Crystal; Case; Theory; Remark; Trace of the relaxation volume tensor [Å^3]
δ-titanium mononitride; interstitial He atom, at the energy minimum of the migration path; r²SCAN; not checked against measurements; 5.8